First-principles data

BeZn3Te4 in I-42m, -1% biaxial strain in the (001) plane by DSH → computed VBM–CBM gap 3.02 eV
Bi4Se3 in R-3m by r2SCAN+D3(BJ) → minimum optical phonon frequency ω_min at the Γ point (imaginary modes negative) 14.03 1/cm
Ti2Pt in I4/mmm by EAM (force field) → Hill-averaged shear modulus GH 29.10 GPa, Hill Young's modulus EH 81.91 GPa, elastic constant C11 154.7 GPa, elastic constant C12 139.3 GPa, elastic constant C13 148.9 GPa, elastic constant C33 158.0 GPa
Ba2ScO3F in P4/nmm, lattice fixed to that of Ba2YO3F by r²SCAN → average distance from each atom to its closest neighbor 2.323 Å, average nearest-neighbor distance at the 5-coordinate Sc site 2.154 Å